crystal; space group; functional; result
CuGaTeSe; I212121, #24; r2SCAN+rVV10; "rms displacement along one axis at 0 K (Cu) 0.052 Å; rms displacement along one axis at 0 K (Ga) 0.045 Å; rms displacement along one axis at 0 K (Te) 0.038 Å; rms displacement along one axis at 0 K (Se) 0.042 Å"
Sr4SbNTe; Cmcm, #63; r2SCAN+rVV10; "rms displacement along one axis at 0 K (Sr) 0.046 Å; rms displacement along one axis at 0 K (Sb) 0.041 Å; rms displacement along one axis at 0 K (N) 0.064 Å; rms displacement along one axis at 0 K (Te) 0.042 Å"
Gd2OSeF2; P63/m; DFT-r2SCAN; "rms displacement along one axis at 0 K (Gd) 0.031 Å; rms displacement along one axis at 0 K (O) 0.054 Å; rms displacement along one axis at 0 K (Se) 0.040 Å; rms displacement along one axis at 0 K (F) 0.059 Å"
MgAl2GeN4; I-42m, #121; DFT-r2SCAN; "rms displacement along one axis at 0 K (Mg) 0.047 Å; rms displacement along one axis at 0 K (Al) 0.042 Å; rms displacement along one axis at 0 K (Ge) 0.032 Å; rms displacement along one axis at 0 K (N) 0.049 Å"
SrAs3; C2/m; r2SCAN+rVV10; "rms displacement along one axis at 0 K (Sr) 0.045 Å; rms displacement along one axis at 0 K (As) 0.044 Å"
Rb2AgHg2Cl8 (rubidium silver mercury chloride); C2/m, #12; r2SCAN+rVV10; "rms displacement along one axis at 0 K (Rb) 0.056 Å; rms displacement along one axis at 0 K (Ag) 0.046 Å; rms displacement along one axis at 0 K (Hg) 0.048 Å; rms displacement along one axis at 0 K (Cl) 0.067 Å"
Sr-Al compound Sr5Al9; R-3m, #166; DFT-r2SCAN; "rms displacement along one axis at 0 K (Sr) 0.045 Å; rms displacement along one axis at 0 K (Al) 0.058 Å"
Tl2Mg(SeO4)2·6H2O; P21/c, #14; DFT-r2SCAN; "rms displacement along one axis at 0 K (Tl) 0.049 Å; rms displacement along one axis at 0 K (Mg) 0.059 Å; rms displacement along one axis at 0 K (H) 0.138 Å; rms displacement along one axis at 0 K (Se) 0.046 Å; rms displacement along one axis at 0 K (O) 0.076 Å"
Al6Ge5 (aluminum germanide); R-3c, #167; DFT-r2SCAN; "rms displacement along one axis at 0 K (Al) 0.057 Å; rms displacement along one axis at 0 K (Ge) 0.044 Å"
baddeleyite-type TiO2; P21/c; DFT-r2SCAN; "rms displacement along one axis at 0 K (Ti) 0.037 Å; rms displacement along one axis at 0 K (O) 0.052 Å"
Rb2AgBrF8; Immm, #71; DFT-r2SCAN; "rms displacement along one axis at 0 K (Rb) 0.054 Å; rms displacement along one axis at 0 K (Ag) 0.043 Å; rms displacement along one axis at 0 K (Br) 0.045 Å; rms displacement along one axis at 0 K (F) 0.076 Å"
VPt; P4/mmm; DFT-r2SCAN; "rms displacement along one axis at 0 K (V) 0.040 Å; rms displacement along one axis at 0 K (Pt) 0.028 Å"
luberoite (Pt5Se4); -; DFT-r2SCAN; "rms displacement along one axis at 0 K (Pt) 0.029 Å; rms displacement along one axis at 0 K (Se) 0.036 Å"
Cs2Ni3Se4 (cesium nickel selenide); Fmmm, #69; r2SCAN+rVV10; "rms displacement along one axis at 0 K (Cs) 0.047 Å; rms displacement along one axis at 0 K (Ni) 0.045 Å; rms displacement along one axis at 0 K (Se) 0.043 Å"
Na2SO3; P-3, #147; DFT-r2SCAN; "rms displacement along one axis at 0 K (Na) 0.069 Å; rms displacement along one axis at 0 K (S) 0.048 Å; rms displacement along one axis at 0 K (O) 0.071 Å"
Sr6ZrO8 (strontium zirconium oxide); Fm-3m, #225; DFT-r2SCAN; "rms displacement along one axis at 0 K (Sr) 0.040 Å; rms displacement along one axis at 0 K (Zr) 0.033 Å; rms displacement along one axis at 0 K (O) 0.058 Å"
NaSmSe2 (sodium samarium selenide); R-3m, #166; r2SCAN+rVV10; "rms displacement along one axis at 0 K (Na) 0.073 Å; rms displacement along one axis at 0 K (Sm) 0.036 Å; rms displacement along one axis at 0 K (Se) 0.043 Å"
La3In5O12; Ia-3d; DFT-r2SCAN; "rms displacement along one axis at 0 K (La) 0.033 Å; rms displacement along one axis at 0 K (In) 0.034 Å; rms displacement along one axis at 0 K (O) 0.058 Å"
ScSi4B18C; C2/m, #12; DFT-r2SCAN; "rms displacement along one axis at 0 K (Sc) 0.054 Å; rms displacement along one axis at 0 K (Si) 0.043 Å; rms displacement along one axis at 0 K (B) 0.051 Å; rms displacement along one axis at 0 K (C) 0.047 Å"
gamma-Na2UF6; -; r2SCAN+U; "rms displacement along one axis at 0 K (Na) 0.069 Å; rms displacement along one axis at 0 K (U) 0.029 Å; rms displacement along one axis at 0 K (F) 0.067 Å"
La-Ni-Al compound LaNi2Al5; Immm, #71; DFT-r2SCAN; "rms displacement along one axis at 0 K (La) 0.036 Å; rms displacement along one axis at 0 K (Ni) 0.041 Å; rms displacement along one axis at 0 K (Al) 0.052 Å"
Ga4BiAs3 (gallium bismuth arsenide); Amm2, #38; r2SCAN+rVV10; "rms displacement along one axis at 0 K (Ga) 0.044 Å; rms displacement along one axis at 0 K (Bi) 0.035 Å; rms displacement along one axis at 0 K (As) 0.041 Å"
LiMnAsO4; Pnma, #62; r2SCAN+U; "rms displacement along one axis at 0 K (Li) 0.099 Å; rms displacement along one axis at 0 K (Mn) 0.044 Å; rms displacement along one axis at 0 K (As) 0.036 Å; rms displacement along one axis at 0 K (O) 0.060 Å"
xenotime-type LuPO4; -; DFT-r2SCAN; "rms displacement along one axis at 0 K (Lu) 0.028 Å; rms displacement along one axis at 0 K (P) 0.037 Å; rms displacement along one axis at 0 K (O) 0.054 Å"